Calculated properties

formula	space group	system	functional	calculated band gap [eV]	measured
lead zirconate	P4mm	-	GGA-PBEsol	2.14	-
InBN2	P3m1	-	GW (G₀W₀@PBE)	1.65	-
ordered Mg0.5Zn0.5O	P3m1	-	GW (G₀W₀@LDA)	3.66	Mg0.5Zn0.5O (alloy): band gap 4.5 eV (film)
MoSTe	R3m	+3.6% biaxial strain in the (0001) plane	GW (G₀W₀@PBEsol)	0.41	-
La2Au4AgPb	R-3m	-	GGA-PBEsol	0.00	-
zinc metastannate	C2/m	-	HSE06@PBE	2.76	ZnSnO3 (phase not stated): band gap 3.5 eV (1e+20 carriers per cm³)
LaBiAl2O6	Imm2	-	HSE06@PBE	4.81	-
magnesium metastannate	R32	-1.2% uniaxial strain along [11-20]	GLLB-SC	4.76	MgSnO3 (phase not stated): optical gap 3.38 eV (film, direct allowed, spray-deposited from 1:1 Mg:Sn solution, annealed at 500 C, Tauc plot)
antimony selenide	Pnma	-1.5% uniaxial strain along [001]	HSE06@PBE	1.14	unstrained Sb2Se3 (orthorhombic, Pnma): band gap 1.2 eV
ordered Cs0.5K0.5HF2	I422	-	GLLB-SC	12.01	-
ScInAlN3	I4mm	+1.5% biaxial strain in the (001) plane	HSE	2.08	-
Ge4P2BrI	Cm	-	RPBE	0.00	-